SiF4 in I-43m by diffusion Monte Carlo on cohesion (with LDA's fixed nodes, against r2SCAN+rVV10) => correction by diffusion Monte Carlo to the cohesive energy -0.01 eV per atom
La2PtZn in P21/m by revTPSS => density 8.77 g/cm³, states at Fermi level 0.84 per eV per atom
Y2S3 in C2/m by r2SCAN => shear modulus 34 GPa, Young's modulus 84 GPa
Cu2HgGeSe3S in Cm by r2SCAN+rVV10 => theoretical band gap 0.0 eV
La5O2NS4 in C2/m, (201) facet by r2SCAN => surface energy 0.7 J/m²
Bi2InSe4I in Cmcm by r2SCAN+rVV10 => net moment 0.0 μB per atom
HgP in C2/m by r2SCAN => shear modulus 12 GPa, Young's modulus 32 GPa
Mg2TeO5 in C2/c by derived from AFQMC on cohesion (with the RPA's size correction) => correlation contribution to the cohesive energy 2.01 eV per atom
BiSbTe in Pnma by HSEsol => density 8.01 g/cm³, energy above competing phases 59 meV/atom
CsBeScSe3 in Cmcm by diffusion Monte Carlo on cohesion (with LDA's fixed nodes) => cohesive energy by diffusion Monte Carlo 4.22 eV per atom
MgB4 in Pnma by PBEsol => shear modulus 113 GPa, Young's modulus 275 GPa
KAg4F5 in I4/m, (101) facet by r2SCAN+rVV10 => surface energy 0.6 J/m²